Calculated properties

compound; system; theory; remark; result
adsorbate-free Ta(110); "O atom (bonded to C; one of 2 alike) of intact adsorbed Mo(CO)6, coverage 0.81 per nm²"; r2SCAN on r2SCAN+rVV10 geometries; -; Bader charge of O (ground state) -1.13 e
Si₂H₆(ad) → 2 SiH₃(ad) on Si-terminated NbSi₂(10-12), precovered with 5.2 I per nm²; 1.53 nm² cell; optB88-vdW//rev-vdW-DF2; "the same calculation in rev-vdW-DF2 missed its lab check on clean surfaces' barriers; the surface itself rearranges; an adsorbed state may be short-lived; the layer rearranges into a higher form than its reference, and a lower one may exist; no saddle, and the path may rise further"; energy of the proposed path's top above the adsorbed reactant 1.67 eV
α-cristobalite SiO₂(101) at a hydroxyl coverage of 4.9 nm⁻² (one OH per silanol Si); "reaction O-Mg(C5H5)* + N2H4 → O-Mg(NHNH2)* + CpH (co-reactant's ligand exchange; following O-H* + MgCp2 → O-Mg(C5H5)* + CpH; the grafted Mg is bonded to one O and one OH of the surface), 1.63 nm² cell"; r2SCAN+rVV10; "this method missed its lab check on barriers; a lower path may exist; other bonds change too"; "reverse barrier (from the adsorbed products) 0.54 eV; overall barrier (largest rise from any state to a later one, desorption included) 1.37 eV"
SiO2 on Si0.75Ge0.25(110) strained to Si; "Si atom (bonded to 1 O at 1.64 Å, 1 N at 1.82 Å and 2 Si at 2.43 to 2.47 Å; bonded to the added N; 0.8 Å into the Si0.75Ge0.25 from the interface) at a Si dangling bond (backed by three Si, a centre of the Pb family) with N in place of the Si (charge 0; 1.2 Å into the Si0.75Ge0.25 from the interface) in a stack"; r2SCAN ΔSCF on HSE06 geometries; "atoms' shifts narrowly missed their lab check; one small model of the interface; the frozen core made Si's shifts 12% too large in test molecules"; core-level Si 2p binding-energy shift (relative to the mean line inside the Si0.75Ge0.25 without the defect) 1.90 eV
β-ZrF4(100); ligand transfer F* + SiFCl3 → Cl* + SiF2Cl2, which hands Cl to a top Zr atom (originally bonded to 6 F), 1.54 nm² cell; HSE06-D3(BJ)//r2SCAN+rVV10; not checked against measurements; "adsorption energy before reaction (negative if bound) -0.70 eV; reaction energy (from the separated reactants to the adsorbed products, before desorption) -0.57 eV; reaction energy (from the separated reactants to the separated products, in the surface's lowest form found) -0.28 eV"
Al(iPr-amd)(CH3) adsorbed on Al/Cu-terminated η2-CuAl(001) (axes b < c < a); iPr-amd: N,N'-diisopropylacetamidinate; RPBE//rev-vdW-DF2; the same calculation in rev-vdW-DF2 missed its lab check; formation energy (against Al(s), CH4(g), NH3(g) and H2(g)) 8.38 eV
gas-phase RuCl₄ + AlI₃ ligand-exchange product complex before dissociation into RuCl₃I and AlClI₂; singlet; ωB97X-D3(BJ); spin-contaminated; "Ru-Cl distance (bond that the reaction breaks) 2.47 Å; Ru-Cl Mayer bond order (bond that the reaction breaks) 0.55; Al-I distance (bond that the reaction breaks) 4.07 Å; Al-I Mayer bond order (bond that the reaction breaks) 0.00; Ru-I distance (bond that the reaction forms) 2.45 Å; Ru-I Mayer bond order (bond that the reaction forms) 1.43"
tetragonal STO; Nb–Mg defect pair (Nb_Ti–Mg_Ti), charge -1, atom: Nb with 6 O at 1.90 to 2.01 Å, part of the defect; DFT-r2SCAN; -; Bader charge of Nb (ground state) 2.78 e
monoclinic hafnia; Nb–Mg defect pair (Nb_Hf–Mg_Hf), charge -2, spin 1/2, about C1 symmetry, nucleus: Nb with 7 O at 1.92 to 2.31 Å, part of the defect and with the most spin; PBEsol on HSE06 geometries; -; net spin on the atom (in its Voronoi cell) 0.684 electrons
CH₃CH₂I(ads) → CH₂CH₂I(ads) + H(ads) on chd-precovered (1.9 nm⁻²) Ru(0001); 1.59 nm² cell, chd: 1,3-cyclohexadiene; rev-vdW-DF2; "this method missed its lab check on clean surfaces' barriers; only an estimate, as no saddle converged; a reactant or product has no intact minimum; the clean surface's cell may differ in width; the clean surface's value is doubtful; further bonds break past the saddle"; energy of the transition state less that on the clean surface, both relative to the gas 1.05 eV
N(O) substitutional point defect at the 180° domain wall with (010) wall plane in FE orthorhombic Pca2_1 HfO₂; with the tetragonal pattern kept and the polar layers in register, at -2% biaxial strain across the polar axis, charge -1, defect at (0.25, 0.75, 0.25) of the non-polar parent's cell, 3-fold O site, one defect per 52 Å² of wall, wall moving with oxygen staying in its cation tetrahedron; r2SCAN on r2SCAN+rVV10 geometries; "not checked against measurements; the wall slides freely from some places; uncorrected for its images' field, which can attract the wall"; "highest overall climb for the wall to pass the defect (easier direction) 0.495 eV; highest overall climb for the wall to pass the defect (harder direction) 0.497 eV"
gas-phase ligand exchange Ru(Me-amd)2(CO)2 + SiH(CH3)3 → RuH(Me-amd)(CO)2 + Si(CH3)3(N(C(CH3)(NCH3))(CH3)); Me-amd: N,N'-dimethylacetamidinate; ωB97X-D3(BJ); -; "activation entropy at 298 K and 1 bar (from separated reactants, singlet path) -245.6 J/(mol K); zero-point contribution to the activation enthalpy (from separated reactants, singlet path) 14.4 kJ/mol"